Calculations on Al<sub>3</sub>Ru<sub>3</sub>W<sub>2</sub> (No. 187) with PET-OMat-S (machine-learned potential) yield a cell volume per atom of 15 Å^3/atom.
With r²SCAN+D3(BJ), we obtain for Zn<sub>5</sub>S<sub>2</sub>Se<sub>2</sub>Te (No. 160) a cell volume per atom of 22 Å^3/atom.
Calculations on Au<sub>2</sub>NaCsF<sub>8</sub> (No. 44) with GGA-PBEsol yield a crystal density of 5.600 g/cm³, a ⟨d<sub>NN</sub>⟩ of 2.050 angstrom, a cell length a of 5.565 angstrom, a cell length b of 6.333 angstrom, a c-axis lattice parameter of 11.81 angstrom and a mean distance d<sub>avg</sub> of the 12 nearest atoms from the Na site of 3.061 angstrom.
With DSH+SOC, we obtain for XeF<sub>2</sub> (No. 139) a theoretical band gap E<sub>g</sub> of 7.3 eV.
Calculations on SnHfGe<sub>2</sub>O<sub>8</sub> (No. 35) with GGA-PBEsol yield a cell volume per atom of 11 Å^3/atom.
With HSE, we obtain for In<sub>3</sub>Pt<sub>3</sub>Zr<sub>2</sub>Hf (No. 38) a formation enthalpy of -1.0 eV/atom.
Calculations on delafossite InAgO<sub>2</sub> (No. 166) with r²SCAN yield an elastic stiffness constant C<sub>44</sub> of 9.83 GPa, a highest Gamma-point phonon wavenumber of the calculated cell of 610.3 cm-1 and a Poisson's ratio (Voigt–Reuss–Hill average) of 0.385.
With r²SCAN+SOC, we obtain for VWNb<sub>2</sub>C<sub>4</sub> (No. 156) a DOS near E<sub>F</sub> (about ±0.2 eV) of 0.704 states/eV per atom.
Calculations on Pt<sub>3</sub>Ni<sub>3</sub>Cr<sub>2</sub> (No. 69) with GGA-PBEsol yield a total magnetic moment per atom of 0.6 μB/atom.
Calculations on CdZn<sub>3</sub>RhSc (No. 160) with r²SCAN (remark: doubtful: the cell and its end members may not have kept one structure) yield a ΔH<sub>mix</sub> relative to ScRhZn<sub>4</sub> (F-43m) and ScRhCd<sub>4</sub> (F-43m) of 43.38 meV/atom.
Calculations on CsKScBiS4 (P2/m) with r²SCAN+D3(BJ) (remark: without LO-TO splitting) yield a highest Γ-point phonon frequency of 286 cm-1.
Calculations on CuCsC<sub>2</sub> (No. 131) with r²SCAN+D3(BJ) yield an ε<sub>s</sub> of 7.
With r²SCAN, we obtain for CoB (Pnma) (-1.6% biaxial strain in the (001) plane) a minimum optical phonon frequency ω<sub>min</sub> at the Γ point (imaginary modes negative) of 216.6 cm-1.
Calculations on WN2 (P-6m2) (-1.2% biaxial strain in the (10-10) plane) with r²SCAN (remark: without LO-TO splitting) yield a highest Γ-point phonon frequency of 1144 cm-1.
Calculations on Bi₄Sr₄RbK₃ (I4mm) with GGA-PBEsol yield a formation enthalpy of -0.7 eV/atom.
Calculations on MoTeS<sub>4</sub> (No. 10) (+3% biaxial strain in the (100) plane, other dimensions held) with rVV10 (remark: doubtful: it relaxed to a cell whose proportions differ from the given one's by over 8%) yield a DOS near E<sub>F</sub> (about ±0.2 eV) of 0.561 states/eV per atom, a spin polarization near the Fermi level of -5.36 %, a highest spin magnetic moment among all atomic sites of 0.428 μB, a total energy per atom referenced to zero strain of 17.37 meV/atom and a mean in-plane stress (negative in compression) of 3.820 GPa.
Calculations on CuSrH<sub>3</sub> (No. 36) (at 10 GPa) with r²SCAN (remark: without LO-TO splitting) yield a highest Γ-point phonon frequency of 1687 cm-1.
With HSE03, we obtain for RbCrF6 (R-3) (remark: doubtful) a total magnetic moment per atom of 0.1 μB/atom.
With r²SCAN, we obtain for CsNO2 (Imm2) a formation enthalpy of -1.0 eV/atom. Experimentally, CsNO2 (Pm-3m) has a formation enthalpy of -85 kcal/mol (298 K).
Calculations on CdPbNa<sub>2</sub>Cl<sub>6</sub> (No. 146) (+1.5% uniaxial strain along [1-100], other dimensions held) with GW (G₀W₀@HSE06) yield a theoretical E<sub>g</sub>^dir of 6.116 eV.
With HISS, we obtain for Cu2CoCrO4 (C2/m) (+1.2% biaxial strain in the (001) plane) a cell volume per atom of 10 Å^3/atom.
Calculations on MgHe2TiF6 (Fm-3m) with GGA-PBEsol (remark: without LO-TO splitting) yield a highest Γ-point phonon frequency of 661 cm-1.
Calculations on Sc2S2Se (R-3m) with SG4 (remark: doubtful: it includes the strain energy of another functional's geometry) yield a formation enthalpy of -1.8 eV/atom.
With GFN1-xTB (tight binding), we obtain for Ag<sub>4</sub>Cl<sub>3</sub>Br (No. 121) (+1.5% uniaxial strain along [001], other dimensions held) a total energy per atom referenced to zero strain of 0.876 meV/atom and a stress along the uniaxial loading direction (positive for tension) of 0.649 GPa.
With vdW-DF-cx, we obtain for CuPt<sub>2</sub>Mo<sub>4</sub>Nb (No. 115) (remark: doubtful: it includes the strain energy of another functional's geometry) a formation enthalpy of -0.1 eV/atom.
Calculations on In<sub>3</sub>IrLa (No. 107) with N12 yield a formation enthalpy of -0.4 eV/atom.
Calculations on Cd<sub>2</sub>NaCsP<sub>2</sub> (No. 164) with GGA-PBEsol yield a cell volume per atom of 26 Å^3/atom.
Calculations on BaPdO3 (R-3) with PET-OMat-S (machine-learned potential) yield a bulk modulus of 89 GPa.
Calculations on BaB<sub>2</sub>ZrS<sub>3</sub>O<sub>3</sub> (No. 1) with HISS yield a theoretical band gap E<sub>g</sub> of 3.9 eV.
With EAM (force field), we obtain for TaPtCu4 (F-43m) a minimum optical phonon frequency ω<sub>min</sub> at the Γ point (imaginary modes negative) of 59.08 cm-1.
With HSE, we obtain for CdBa<sub>3</sub>N<sub>2</sub>O (No. 123) (remark: doubtful) a hole effective mass m<sub>h</sub>* harmonically averaged over directions of 0.621 m0.
Calculations on BiTlLi<sub>2</sub>O<sub>4</sub> (No. 121) with GGA-PBEsol (remark: without LO-TO splitting) yield a highest Γ-point phonon frequency of 467 cm-1.